Calculated properties

monoclinic HfO2 (P21/c), Os on Hf's site, charge 0, spin 1, about C1 symmetry, nucleus: O with 1 Os at 1.98 Å and 2 Hf at 2.07 to 2.09 Å, 1.98 Å from the atom with the most spin; DD-PBE0 on HSE06 geometries; isotropic hyperfine interaction with the oxygen-17 nucleus -2.15 MHz; anisotropic ¹⁷O hyperfine coupling constant b (A∥ = a + 2b) -4.04 MHz; quadrupolar coupling constant χ of oxygen-17 -4.23 MHz; integrated spin magnetization in the atom's Voronoi volume 0.045 electrons
alpha-Al2O3, Ir substitutional on Al, charge +3, spin 3/2, about C3 symmetry, nucleus: O with 1 Ir at 1.87 Å and 3 Al at 1.93 to 2.12 Å, 1.87 Å from the atom with the most spin, mean of 3 alike; DD-PBE0 on HSE06 geometries; isotropic hyperfine interaction with the oxygen-17 nucleus -9.78 MHz; anisotropic ¹⁷O hyperfine coupling constant b (A∥ = a + 2b) 8.65 MHz; quadrupolar coupling constant χ of oxygen-17 -4.10 MHz; integrated spin magnetization in the atom's Voronoi volume 0.286 electrons
m-ZrO2, Cl substitutional on O complexed with an Y substitutional on Zr, charge -1, spin 1/2, on the O site with 3 Zr at a mean 2.09 Å, about C1 symmetry, nucleus: O with 4 Zr at 2.12 to 2.34 Å, 2.12 Å from the atom with the most spin; DD-PBE0 on HSE06 geometries; isotropic hyperfine interaction with the oxygen-17 nucleus 1.97 MHz; anisotropic ¹⁷O hyperfine coupling constant b (A∥ = a + 2b) -6.26 MHz; quadrupolar coupling constant χ of oxygen-17 0.19 MHz; integrated spin magnetization in the atom's Voronoi volume 0.069 electrons
HfZrO4 (Pc), Cr substitutional on Hf, polar orthorhombic phase, Hf and Zr in alternate (001) planes, charge +1, spin 1/2, about C1 symmetry, nucleus: O with 1 Cr at 1.86 Å and 2 Zr at 2.10 to 2.21 Å, 1.86 Å from the atom with the most spin; HSE06 (remark: may be spin-contaminated); isotropic hyperfine interaction with the oxygen-17 nucleus 0.61 MHz; anisotropic ¹⁷O hyperfine coupling constant b (A∥ = a + 2b) -9.39 MHz; quadrupolar coupling constant χ of oxygen-17 -5.00 MHz; η_Q 0.57; integrated spin magnetization in the atom's Voronoi volume 0.023 electrons; PAW-sphere p spin population of the atom 0.011 electrons